First-principles data

Formula; Symmetry; System; Method; Remark; Result
monoclinic V5Ti(110) surface; #12; 3.6 Å slab; PBEsol; -; work function 4.09 eV
tetragonal Hg3SeTe2(100) surface; #119; 4.5 Å slab; PBEsol; -; ionization potential (IP) 5.05 eV
Fe2CuAl3; -; (110) film, about 8 Å thick, with Ag for the outermost Cu; PBEsol+DMFT; -; "max. long-lived d moment (PM state) 1.248 μ_B; maximum short-time (τ = 0) d-shell moment 2.008 μ_B; quasiparticle mass enhancement 2.235"
tetragonal Zn3Ni2Rh; #123; Pt on the Ni site (Pt_Ni), 1/8 substitution; r2SCAN; -; density of electronic states g(E) within roughly 0.4 eV on either side of the Fermi level 0.366 states/eV per atom
tetragonal In2CuMn; #123; -; BEEF-vdW; -; V/N 18.2 Å^3/atom
tetragonal Al2AuTi3(110) surface; #123; 6.0 Å slab; r2SCAN; -; γ_surf 1.79 J m⁻²
monoclinic PtS2O8; #12; neutral Cu interstitial (Cu_i), periodic cell with 33 atoms; r²SCAN+D3(BJ); -; maximum host-atom displacement Δr_max 0.844 Å
tetragonal CdK2SiTe4(100) surface; #121; 4.2 Å slab; r2SCAN; -; E_vac − E_CBM 3.14 eV
η-uranium trioxide(100) surface; -; 13.0 Å slab; r²SCAN+SOC; doubtful: it includes the strain energy of another functional's geometry; γ_surf 0.73 J m⁻²
rhombohedral ScMgS2(11-20) surface; #166; 7.2 Å slab; PBEsol; -; density of electronic states g(E) within roughly 0.2 eV on either side of the Fermi level 0.694 states/eV per atom
Cd2SeTe; Cm; Bi substituting for Se (site 4 of 4), 1 in 8; LDA; doubtful: the moment doesn't fit the electron count, so bands are partly filled on this k-mesh; "net spin magnetic moment per cell 0.879 μ_B; highest spin moment of any atom 0.164 μ_B"
CaMgP; I4/mmm; (100) surface, 4.1 Å film; TASK; -; E_vac − E_CBM 1.94 eV
tetragonal Al3PdCe(100) surface; -; 4.3 Å slab; PBEsol; -; work function 4.25 eV
tetragonal RhIrW2(100) surface; #139; 5.8 Å slab; rMS-RPBEl; -; work function 4.55 eV
monoclinic Sn3Ge13; #8; neutral vacancy on the Sn sublattice (V_Sn) (site 3 of 3), periodic cell with 48 atoms; r2SCAN; -; maximum host-atom displacement Δr_max 2.291 Å
monoclinic Nb3Sc2C4; #12; -; r2SCAN; -; V/N 12.9 Å^3/atom